terbium indium sulfide (Tb3InS6) (space group Pnnm), (110) surface plane, top layer half a plane of In2S4, then S, from the bulk band edges
functional: HSE
remark: 4f levels left out
ionization potential: 6.66 eV

α-ZnP2O6(110) surface, top layer O, then ZnO
functional: r²SCAN
surface energy: 0.55 J/m²

calcium bismuth fluoride (Ca5Bi3F) (space group I4/mcm), point defect O_F
functional: DD-RSH-CAM
transition level above valence band (0/-1): 0.00 eV
transition level below conduction band (0/-1): 0.42 eV

magnesium vanadium oxide (MgV2O5) (space group Cmcm)
functional: r²SCAN+U
energy of formation: -2.63 eV per atom